Simulation summary

## LiY4BiS8 (R3m)
r2SCAN+rVV10 results
calculated least direct gap with spin-orbit coupling: 2.26 eV

## Cu(NH3)2CO3 (P21/c)
r2SCAN+rVV10 results
hole mass (along b): 7.0 m_e